Simulation summary

bare W(110) versus amorphous Si3N4 with 4.3 NH2 and 4.3 NH per nm², initial uptake of MoOF4 after the inhibitor acetylacetone (enol) (100 Pa; a full layer wherever it stays), precursor at 10 Pa | transition-state theory on r²SCAN+rVV10 (no better than guessing on published processes) (remark: this method missed its lab check on sticking probabilities; first steps on ideal surfaces, not a film's selectivity; one patch of a glass that a learned potential made; the slab has a lower form; this approach missed its lab check on selectivity; uptake on W(110) may be too high) | log10 of the uptake rate ratio of W(110) to Si₃N₄ at 250 °C: 0.0 | log10 of the uptake rate ratio of W(110) to Si₃N₄ at 400 °C: -0.1